Simulation summary

Within DLPNO-CCSD(T)/CBS//B3LYP-D4 plus ωB97M-V/SMD solvation, the aqueous cleavage of the Si-N bond of Si(NHSiH3)2F-NHSiH3 (a cluster model of silicon nitride) by HF (3 further explicit waters, etchant at 1 mol/L, associative path) (remark: this method missed its lab check; in ωB97M-V/SMD it lies below a neighboring minimum, so is no barrier from that side) is found to have a free energy of the hydrogen-transfer transition state TS2 with respect to the isolated reactants at 25 °C of 35.6 kJ/mol.
Within r2SCAN meta-GGA, a Ga atom (neighbours O at 1.83, 1.88, 1.89 and 2.28 Å; nearest metal Zn at 2.83 Å; 1.8 Å from the defect) at an O vacancy (charge +1; the missing O was bonded to 1 In and 2 Ga; nearest metals Ga at 1.8 Å, In at 1.9 Å, Ga at 2.9 Å, In at 3.0 Å and Zn at 3.3 Å) in amorphous InGaZnO_x (In/Ga/Zn molar ratio 4/2/3) (remark: a learned potential made the glass; this form is never the stable one in HSE06) is found to have a s-orbital spin population in the atom's PAW sphere of 0.034 electrons, a p-orbital spin population in the atom's PAW sphere of 0.061 electrons and a spin-up minus spin-down d occupation in the atom's PAW sphere of 0.013 electrons.
Within r²SCAN-D4//ωB97X-D3(BJ), the gas-phase dissociation Ru(OMe) → Ru + OCH3 (remark: not checked against measurements; an atom's spin-orbit lowering may be too small) is found to have a bond dissociation energy at 0 K of 2.80 eV.
Within RPBE, Rh(111) with Mg in a quarter of its top layer (remark: the added element's arrangement is assumed) is found to have a work function of 4.5 eV.
the gas-phase reaction LaCp2(vinyl) → LaCp2 + vinyl was studied in ωB97M(2)//PBE0-D3(BJ) (remark: not checked against measurements), where its bond dissociation enthalpy (BDE) at 298 K equals 330.8 kJ/mol.
Within ωB97M-V//ωB97X-D3(BJ), gaseous InMe(OMe)2 (name: dimethoxo(methyl)indium) is found to have an E(cation, optimized) − E(cation, neutral geometry) of -0.85 eV.
monolayer MoSe2 on a polar monolayer of α-In2Se3-type Ga2Se3 (2×2 on √3×√3 cells, rotated by 30°, the polar layer strained to fit, as the polar layer's dipole switches from away from MoSe2 to toward it) was studied in rev-vdW-DF2 with spin-orbit coupling (remark: not checked against measurements), where its change in the interlayer electrostatic potential offset (mean over MoSe2 atoms minus mean over polar-layer atoms) equals 0.969 V.
Within r2SCAN meta-GGA, F at the (221)[1-10] Σ9 STGB of fcc Cu (GB solute coverage = 1.3 atoms nm⁻²) (remark: this method missed its lab check) is found to have a most negative segregation energy among the sites, from the most stable site in bulk Cu (negative = attractive) of -0.73 eV.
the (111) interface with fcc Cu below and fcc Ir above (written bottom/top, 16:13 surface unit cells matched, mismatch strain up to 1.6%, each crystal twisted by 14° from the previous one (close-packed rows)) was studied in PBEsol + SOC + Landauer transport (remark: the same calculation in r2SCAN missed its lab check; an idealized interface), where its specific resistance equals 0.571 fΩ m², its mean electron reflection probability for incidence from the lower Cu equals 31.2 %, its mean electron reflection probability for incidence from the upper Ir equals 56.4 % and its specific Landauer conductance (per unit area) equals 0.7675 ×10¹⁵ S/m².
a 3-layer stack of α-In2Se3 (fourfold side down) in AbBcA BaAcB AbBcA stacking (stacking notation starts at the bottom, capitals mark anions) was studied in r²SCAN+rVV10 (remark: not checked against measurements; rough, as the gap is nearly or fully closed), where its average electrostatic potential at the atoms of layer 2 relative to those of layer 1 (layers numbered from the bottom) equals -857.1 mV, its sheet density of electrons donated by layer 1 to layer 2 above equals -11.90 ×10¹² cm⁻², its average electrostatic potential at the atoms of layer 3 relative to those of layer 2 (layers numbered from the bottom) equals -833.4 mV and its sheet density of electrons donated by layer 2 to layer 3 above equals -12.63 ×10¹² cm⁻².
Within ωB97M(2)//PBE0-D3(BJ), the gas-phase reaction SiH3(NSi2H6) → SiH2(NSi2H6) + H (NSi2H6: disilylamido) is found to have a bond dissociation enthalpy (BDE) at 298 K of 384.3 kJ/mol.
transfer of the cyclic CCHCHCHCH ligand from adsorbed Co(cyclo[CCHCHCHCH])(CO)2 to the Co(0001) surface, giving Co(CO)2* and cyclo[CCHCHCHCH]* was studied in optB88-vdW//rev-vdW-DF2 (remark: the same calculation in rev-vdW-DF2 missed its lab check), where its forward activation barrier from the adsorbed reactant equals 0.85 eV.